crystal  space group  theory  remark  formation enthalpy [eV/atom]
AlMnNiRu  F-43m  PBEsol  -  -0.32
ReSTe  P-6m2  PBEsol  doubtful: it includes the strain energy of another functional's geometry  0.04
GeSb2STe3  R3m  r²SCAN  doubtful: it includes the strain energy of another functional's geometry  -0.13
BiSb2ScTe6  R3m  r2SCAN+rVV10  -  -0.48
Cr4Pd  Fmmm  PBEsol  -  0.14
HfSiV  P4/nmm  SCAN  -  -0.75
Au4CdSc  F-43m  PBEsol  -  -0.33
Cl5Na2OW  I4mm  PBEsol  -  -1.43
BaPt2Y  P4/mmm  PET-MAD-S 1.6 (machine-learned potential)  -  -1.09
Ga2Pd2ScY  P-3m1  r2SCAN+SOC  -  -0.93
C2Sc3Se2Y  P3m1  PBEsol  -  -1.22
CuLaMg2P3  P63/mmc  optB86b-vdW  doubtful: it includes the strain energy of another functional's geometry  -0.73
C2GaTa4Zn  P-6m2  r²SCAN  -  -0.53
NbPtS3Se  P3m1  rVV10  -  -0.71
Ti2MoNi  P4/mmm  PBEsol  -  -0.29
O4PtZr  I41md  PBEsol  -  -1.95
AlO4Os  P21/c  optPBE-vdW  -  -2.00
AlGaLa6Tl4  C2/m  PBEsol+D3(BJ)  doubtful: it includes the strain energy of another functional's geometry  -0.40
Ag3BiCd2O6  C2/m  HSE06  -  -0.66
AlGaIn3Sb5  R3m  PET-OMAD-S (machine-learned potential)  -  -0.08
GaHRbSb  P3m1  r²SCAN  -  -0.43
AgHfNb  P4/nmm  mBEEF  -  -0.11
ScPdCoGa  F-43m  PBEsol  not the ground state  -0.62
Ca5SrTe6  C2/m  PBEsol  -  -1.67